Calculated properties

* tetragonal FeNiTeO6 (space group #102): r2SCAN+U E_f -1.26 eV per atom